Calculated properties

Crystal; Symmetry; System; Functional; Remark; Result
Rb2AuBr; Cmcm; -; PET-MAD-S 1.6 (machine-learned potential); -; formation energy -1.18 eV per atom
NbSb; P2_13, #198; -; r2SCAN meta-GGA; doubtful; resistivity at 300 K 114.2 μΩ cm
NaGaAs; C2/m; -3% biaxial strain in the (001) plane; BEEF-vdW; without LO-TO splitting; highest zone-center phonon frequency 264 cm⁻¹
Ge8SiC; Imm2; -2.4% biaxial strain in the (001) plane; DFT (PBEsol); -; "density of states within about 0.2 eV of the Fermi level 0.112 states/eV per atom; energy relative to the unstrained cell 11.30 meV/atom; mean in-plane stress, positive in tension -3.863 GPa"